At the ωB97M-V/SMD//B3LYP-D4 level, hydrolytic Si–N scission by the acid H$_3$O⁺(aq) in a Si(NH$_2$)$_2$(OH)-NHSiH$_3$ cluster representing silicon nitride (associative pathway, 2 additional explicit waters, etchant concentration 1 mol/L) (remark: this method missed its lab check) shows a Gibbs energy of the fourth transition state relative to the separated reactants (2 H transfers, 25 °C) of -16.1 kJ/mol, a Gibbs energy of the fourth intermediate relative to the separated reactants (adduct, 25 °C) of -86.7 kJ/mol, a Gibbs energy of the fifth transition state relative to the separated reactants (Si-N breaks, 25 °C) of -70.3 kJ/mol and a Gibbs energy of the product complex relative to the separated reactants (25 °C) of -122.3 kJ/mol.

According to LC-ωPBE-D3(BJ)/SMD//B3LYP-D4, the aqueous oxidation of the Si-H bond of SiH2(NH2)-H (a cluster model of hydrogen-rich nitride or polysilazane) by HO2⁻ (3 further explicit waters, etchant at 1 mol/L, multistep oxidation) (remark: this method missed its lab check) has a Gibbs energy of the fourth transition state relative to the separated reactants (H-O forms, Si-H breaks and O-O breaks, 25 °C) of 75.0 kJ/mol and a Gibbs energy of the product complex relative to the separated reactants (25 °C) of -441.1 kJ/mol.